Simulation summary

Formula & Symmetry & System & Theory & Remark & Result \\
\hline
wurtzite ZnO & - & substitutional sulfur on the oxygen site adjacent to the zinc self-interstitial (S_{O}–Zn_{i}), charge state +2 & r2SCAN meta-GGA & such values missed their lab check, which had only other elements & Zn 2p core-electron binding energy shift ΔCEBE referenced to defect-free bulk (initial-state model, mean of 2 atoms at a distance of 3.7 Å from the defect centre) 1.21 eV \\
InGaZnO4 & P2/m & Zn on Ga's site next to a vacancy of O, Ga and Zn ordered in rows, charge +1, on the O site with 2 Ga at 1.88 to 2.15 Å and 2 Zn at 1.97 Å & r2SCAN meta-GGA & such values missed their lab check, which had only other elements & initial-state Zn 2p core-level binding energy shift relative to the pristine crystal for an atom 1.1 Å from the defect center 1.00 eV; initial-state Ga 2p core-level binding energy shift relative to the pristine crystal for an atom 2.7 Å from the defect center 0.66 eV; Zn 2p core-electron binding energy shift ΔCEBE referenced to defect-free bulk (initial-state model, mean of 2 atoms at a distance of 2.9 Å from the defect centre) 1.35 eV; initial-state Zn 2p core-level binding energy shift relative to the pristine crystal for an atom 3.3 Å from the defect center 0.27 eV; initial-state Zn 2p core-level binding energy shift relative to the pristine crystal for an atom 3.4 Å from the defect center 0.28 eV; Zn 2p core-electron binding energy shift ΔCEBE referenced to defect-free bulk (initial-state model, mean of 2 atoms at a distance of 4.1 Å from the defect centre) 0.12 eV \\